With DFT-PBEsol, we obtain for the Au3Ag2In2(001) surface [P-1] (thickness t = 6.6 Å) a work function φ of 4.0 eV.

Calculations on the (101) surface of ZrTa2Al4 [I4/mmm] (8.4 Å film) with DFT-PBEsol yield a work function φ of 4.5 eV.

Calculations on a (111) film of TiAl3 (about 11 Å thick, with Pt for the outermost Al) with DFT-HSE06 yield a work function φ of 4.4 eV.

Calculations on the SnAu(110) surface [Pm-3m] (thickness t = 7.4 Å) with DFT-PBEsol yield a work function φ of 4.5 eV.

Calculations on the Y2ZnIn(110) surface [Fm-3m] (thickness t = 12.8 Å) with DFT-r2SCAN yield a work function φ of 3.7 eV.

With DFT-r2SCAN, we obtain for a (110)-oriented slab of NiFe (around 10 Å thick, {110} surface in the parent cubic setting, substitutional Mn on the outermost Fe sites) a work function φ of 3.9 eV.

With DFT-PBEsol, we obtain for the La2PtAl(11-20) surface [R3m] (thickness t = 11.3 Å) a work function φ of 3.3 eV.

With DFT-HSE06, we obtain for the Sr5CaZn4(101) surface [P4/mmm] (thickness t = 11.3 Å) a work function φ of 3.0 eV.

With DFT-HSE06, we obtain for the Ti5WZn2(100) surface [I4/mmm] (thickness t = 11.3 Å) a work function φ of 4.4 eV.

With BEEF-vdW, we obtain for a (11-20)-oriented slab of PdAuCuSn2 (slab thickness of about 9 Å, indexed in the ordered cell, Sn atoms nearest the surface replaced with Sb) a work function φ of 4.7 eV.

Calculations on the CoNi2Cu5(11-20) surface [R3m] (thickness t = 6.2 Å) with r²SCAN+rVV10 yield a work function φ of 4.5 eV.

With DFT (LDA), we obtain for the CaMnIrGe2(100) surface [I-4m2] (thickness t = 8.0 Å) a work function φ of 3.7 eV.

With v2-sregTM, we obtain for the SrRuSb2(100) surface [P4/nmm] (thickness t = 6.5 Å) a work function φ of 3.6 eV.

With DFT-HSE06, we obtain for the Ti3NSe(110) surface [Cmcm] (thickness t = 9.2 Å) a work function φ of 3.5 eV.

Calculations on the IrPd3(100) surface [I4/mmm] (thickness t = 3.9 Å) with DFT-HSE06 yield a work function φ of 5.1 eV.

With N12, we obtain for the FeRh3Al2(101) surface [P4/mmm] (thickness t = 11.2 Å) a work function φ of 3.9 eV.

With vdW-DF3-opt1, we obtain for a (100)-oriented slab of YIn6 (approx. thickness 10 Å, Sn instead of the outermost In) a work function φ of 4.4 eV.

Calculations on the Ta5Mn4Fe(110) surface [P4/mmm] (thickness t = 8.6 Å) with DFT-HSE06 (remark: doubtful) yield a work function φ of 4.6 eV.

Calculations on the (10-10) surface of TaMoAs2 [P-3m1] (5.7 Å film) with HISS+SOC yield a work function φ of 4.8 eV.

Calculations on a (010) film of Co2Pt2NiAl (about 7 Å thick (on the ordered crystal's own axes)) with DFT-r2SCAN yield a work function φ of 4.8 eV.

With DFT (LDA), we obtain for the In3Sn(111) surface [Pm-3m] (thickness t = 5.4 Å) (remark: doubtful) a work function φ of 4.3 eV.

Calculations on a (100) film of YTi2Ir2 (about 8 Å thick (on the ordered crystal's own axes)) with DFT-HSE06 yield a work function φ of 3.6 eV.

With DFT-r2SCAN, we obtain for the La4CoBi2(100) surface [I4/mmm] (thickness t = 5.0 Å) a work function φ of 2.8 eV.

Calculations on the VNi5(100) surface [Cmmm] (thickness t = 3.5 Å) with r²SCAN+rVV10 yield a work function φ of 5.0 eV.